HgCdSTe [P3m1], -1.5% biaxial strain in (0001), no Poisson relaxation
functional: vdW-DF-C09
strain-induced change in total energy: 4.598 meV atom⁻¹
average in-plane stress (σ_xx + σ_yy)/2 (tensile > 0): -1.784 GPa

AgCu [P4/mmm]
functional: MS2
electronic DOS in a window of about ±0.2 eV centered on the Fermi energy: 0.285 states/eV per atom
average band velocity magnitude at E_F: 10.06 10⁵ m/s

HfSrO3 [P4/mbm]
functional: DFT (PBEsol)
total-energy difference E − E_I4/mcm: 7.60 meV atom⁻¹

WMo7 [P2/m], +1.2% shear strain between [001] and [010]
functional: DFT (PBEsol)
mean nearest-neighbor separation: 2.697 Å
shortest center-to-vertex distance in the Mo coordination polyhedron: 2.694 Å
longest Mo bond length in the first coordination shell: 2.729 Å

vacancy-ordered double perovskite SnK2Br6 [Fm-3m]
functional: DFT (PBE)
heat of formation: -1.27 eV per atom
experiment: SnK2Br6 (phase not stated): formation enthalpy -1218 kJ/mol (298 K)

ordered MnS0.5Se0.5 [P4mm]
functional: rVV10
heat of formation: -0.55 eV per atom

W7Ta [P2/m]
functional: GFN1-xTB (tight binding)
V/N: 16.7 Å³/atom

Sr2CaGa3Sn3H3 [R3]
functional: DFT (PBEsol)
remark: doubtful
average electronic part of the relative permittivity: 17.64
directionally averaged long-wavelength refractive index: 4.200

Hf5N5O2 [C2/m], -1.5% uniaxial strain along [010]
functional: r2SCAN meta-GGA
longest Hf bond length in the first coordination shell: 2.404 Å
strain averaged over the two transverse directions: 0.322 %

Cd2Zn3MgO6 [Cm], +2% biaxial strain parallel to (100)
functional: PW91
calculated minimum direct band gap: 0.629 eV

TiTa2NbO8 [Imm2]
functional: r2SCAN meta-GGA
magnetic moment per atom: 0.16 Bohr magnetons per atom

GaInAsSb [P3m1]
functional: optB86b-vdW
remark: doubtful: it includes the strain energy of another functional's geometry
heat of formation: -0.10 eV per atom

InAl2P3 [P3m1]
functional: GLLB-SC
calculated minimum direct band gap: 2.980 eV

Re6ScGe6 [P6/mmm], in the ScMn6Ge6 lattice
functional: DFT-LDA
electronic DOS in a window of about ±0.4 eV centered on the Fermi energy: 0.585 states/eV per atom

W2Se3Te [Pmc21]
functional: optB88-vdW
remark: doubtful: it includes the strain energy of another functional's geometry
relative energy vs. Pmn21 ordering: -2.366 meV atom⁻¹

CaH2 [P42/mnm], under an applied pressure of 16 GPa
functional: DFT (PBE)
lattice constant a: 4.341 Å
lattice constant c: 3.637 Å
D_calc: 2.040 g/cc
mean nearest-neighbor separation: 2.019 Å
Ca-site bond length averaged over the 6 nearest neighbours: 2.073 Å
experiment: CaH2 (distorted PbCl2 type, Pnma) at ambient pressure: density 1.9 g/cm³

HfCrN2 [Pmm2]
functional: PET-OMat-S (machine-learned potential)
heat of formation: -0.91 eV per atom

AlGaCu2O4 [C2/m]
functional: DFT (PBEsol)
heat of formation: -1.74 eV per atom

Cd2MgSSe2 [Imm2], -2.4% biaxial strain parallel to (001)
functional: DFT (PBE)
strain-induced change in total energy: 4.890 meV atom⁻¹
average in-plane stress (σ_xx + σ_yy)/2 (tensile > 0): -1.165 GPa

B2 HgLi
functional: DFT (PBEsol)
remark: doubtful
mean nearest-neighbor separation: 2.840 Å
Hg-site bond length averaged over the 8 nearest neighbours: 2.840 Å

Ti7CN6 [R-3m], +2.4% uniaxial strain parallel to [0001]
functional: DFT (PBE)
strain averaged over the two transverse directions: -0.566 %

NaAg3I4 [P-43m], +1.5% biaxial strain in the (001) plane
functional: PET-MAD-S 1.6 (machine-learned potential)
strain-induced change in total energy: 0.449 meV atom⁻¹
average in-plane stress (σ_xx + σ_yy)/2 (tensile > 0): 0.105 GPa

2H-WSSe [P63mc], -2% biaxial strain parallel to (0001)
functional: optB88-vdW
harmonic mean of the directional hole effective masses: 0.912 m₀
strain-induced change in total energy: 13.02 meV atom⁻¹
average in-plane stress (σ_xx + σ_yy)/2 (tensile > 0): -5.377 GPa

ZnNb2Se6 [P42/mnm], at 2 GPa
functional: DFT (PBE)
electronic DOS in a window of about ±0.4 eV centered on the Fermi energy: 0.482 states/eV per atom

NbBa2ScO6 [P4/mmm], +1.6% biaxial strain in (001), no Poisson relaxation
functional: r2SCAN meta-GGA
strain-induced change in total energy: 7.942 meV atom⁻¹
average in-plane stress (σ_xx + σ_yy)/2 (tensile > 0): 5.833 GPa

Zn2Na2CS [P4mm]
functional: DFT (PBE)
remark: doubtful: it includes the strain energy of another functional's geometry
heat of formation: -0.06 eV per atom

PbAgF6 [P-1]
functional: WC
remark: doubtful: it relaxed to a cell whose proportions differ from the given one's by over 8%
heat of formation: -1.64 eV per atom

ZrHf2O6 [Immm]
functional: HSE06 hybrid DFT
calculated E_g: 5.19 eV

Sn5C4Ge [Imm2]
functional: PET-OMat-S (machine-learned potential)
V/N: 18.5 Å³/atom

MgSnAs2 [R3m]
functional: DFT (PBEsol)
remark: doubtful
electronic DOS in a window of about ±0.2 eV centered on the Fermi energy: 0.073 states/eV per atom

HfN [P63/mmc], at 10 GPa
functional: DFT (PBEsol)
lowest optical phonon frequency at Γ (imaginary shown as negative): 141.9 cm^-1

luzonite-type Al0.25Ga0.75As
functional: DFT (PBE)
polycrystalline shear modulus in the Voigt-Reuss-Hill approximation: 40.63 GPa
VRH-averaged elastic modulus E: 100.3 GPa
elastic stiffness c11: 101.4 GPa
elastic stiffness c12: 43.76 GPa
elastic stiffness c44: 51.16 GPa